{"formula": "TiNb5Ge3", "sg": "R3, #146", "xc": "DFT (LDA)", "DOS near EF (about ±0.2 eV) [states/eV per atom]": 0.549}